DFT results

compound  symmetry  system  functional  remark  result
Ba2Mg2BiSbH2  P21/m  2 + 2 superlattice  hybrid DFT (HSE06)  -  average distance between Bi and its 4 nearest neighbours 2.951 Å; average distance between Sb and its 4 nearest neighbours 2.897 Å
ordered InSe₀.₅S₀.₅  P2/m  (1,1) superlattice  DFT (r2SCAN)  -  electron effective mass 0.32 mₑ
NbMoB₄  P6/mmm  (1,1) superlattice  hybrid DFT (HSE06)  doubtful: it includes the strain energy of another functional's geometry  formation enthalpy -0.5 eV atom⁻¹
Y₄AgAuMg₂  P4/mmm  (1,1) superlattice  MS-PBEl  -  DOS near E_F (about ±0.4 eV) 0.862 states/eV per atom
ordered AgBr₀.₅I₀.₅  -  atomically thin sheet  r²SCAN+D3(BJ)  -  formation enthalpy -0.4 eV atom⁻¹
Au₃GaSe₄  I-42m  -  DFT (PBEsol)  -  volume per atom 24 Å^3/atom
CsAgCdSe₂  I-4m2  -  DFT-LDA  doubtful: it includes the strain energy of another functional's geometry  formation enthalpy -0.6 eV atom⁻¹
HfGaSn₂  I4/mmm  -  DFT (r2SCAN)  -  formation enthalpy 0.0 eV atom⁻¹
Y₂Ag₂SiGe  P-6m2  (1,1) superlattice  PET-MAD-S 1.6 (machine-learned potential)  -  Debye characteristic temperature from elastic data 319.6 K
TiCd  P4/nmm  -  DFT (PBEsol)  -  DOS near E_F (about ±0.4 eV) 0.684 states/eV per atom
Sr₂AlInBi₄  Pmma  (2,2) superlattice  HISS+SOC  doubtful: the k-mesh, or the interpolation on it, may be too coarse  DOS near E_F (about ±0.4 eV) 0.413 states/eV per atom
Sc2Pt2Pd2ZnCd  P-4m2  2 + 2 superlattice  DFT (r2SCAN)  -  crystallographic density D_x 11.02 g cm⁻³; average nearest-neighbor distance ⟨d_NN⟩ 2.788 Å; lattice constant a 4.202 Å; cell parameter along the c axis 14.86 Å; average distance between Zn and its 12 nearest neighbours 2.829 Å; average distance between Cd and its 12 nearest neighbours 2.892 Å